Computed values

## orthorhombic CsO3V (space group Imma)
DFT (r2SCAN) results
density: 3.78 g/cm³
energy above competing phases: 40 meV/atom
cohesive energy: 5.29 eV/atom

## wurtzite MgTe
DFT (r2SCAN) results
density: 3.73 g/cm³
energy above competing phases: -526 meV/atom
cohesive energy: 3.05 eV/atom
observed: density 3.86 g/cm³ (wurtzite, calculated density); MgTe (phase not stated): cohesive energy 571 kJ/mol (heats of formation)

## SrB2O3F2 (space group P212121)
G0W0@r2SCAN, before the exciton results
calculated band gap by G0W0, before the exciton: 10.86 eV

## cubic O3SiSr (space group Pm-3m)
DFT (r2SCAN) results
electronic permittivity by r2SCAN: 3.67

## tetragonal N2OU3 (space group I4/mmm), treated as non-magnetic
DFT (r2SCAN) results
calculated band gap: 0.00 eV

## tetragonal CrO6V2 (space group P4_2/mnm)
DFT (r2SCAN) results
density: 4.75 g/cm³
energy above competing phases: 32 meV/atom
cohesive energy: 5.83 eV/atom
states at Fermi level: 0.27 per eV per atom

## monoclinic CsMo2O13P3 (space group P2_1)
r2SCAN+U results
remark: the magnetic order is undecided
net moment: 0.05 μB/atom

## monoclinic Br2S (space group P2_1)
r2SCAN+D4 results
energy of formation: 0.06 eV/atom